Q: What does r2SCAN meta-GGA give for Cl<sub>6</sub>InK<sub>2</sub>Sc (R-3, no. 148)?
A: The mean electronic relative permittivity is 3.072, the long-wavelength refractive index (mean over directions) is 1.753 and the birefringence (extraordinary less ordinary index) is -0.031.

Task: estimate the PBEsol+D3(BJ) result for BiBr<sub>6</sub>CsSr (P312, no. 149).
Answer: mean electronic relative permittivity 3.057, long-wavelength refractive index (mean over directions) 1.748 and birefringence (extraordinary less ordinary index) -0.108

Task: estimate the SG4 result for BrCdI<sub>5</sub>KSb (P1, no. 1).
Answer: mean electronic relative permittivity 4.757 and long-wavelength refractive index (mean over directions) 2.181

Q: What does r2SCAN meta-GGA give for CdLi<sub>2</sub>O<sub>4</sub>Ti (I-4, no. 82)?
A: The mean electronic relative permittivity is 3.527, the long-wavelength refractive index (mean over directions) is 1.878 and the birefringence (extraordinary less ordinary index) is 0.070.